First-principles data

According to r2SCAN on HSE06 geometries, fluorine incorporated on the nitrogen sublattice paired with phosphorus incorporated on the nitrogen sublattice in hexagonal GaN (charge +1, spin 1/2, about C1 symmetry, nucleus: Ga with 2 N at 1.92 Å and 1 P at 2.23 Å, with the most spin) (remark: this charge is never the stable one) has a C_Q(⁶⁹Ga) of 38.7 MHz and an atomic spin population (Voronoi partitioning) of 0.313 electrons.

At the DD-PBE0 on HSE06 geometries level, Bi on Ga's site in β-Ga2O3 [C2/m] (charge +1, spin 1/2, on the Ga site with 6 O at a mean 2.00 Å, about Cs symmetry, nucleus: Ga with 4 O at 1.81 to 1.85 Å, 3.44 Å from the atom with the most spin, mean of 2 alike) shows a C_Q(⁶⁹Ga) of -25.7 MHz and an atomic spin population (Voronoi partitioning) of 0.004 electrons.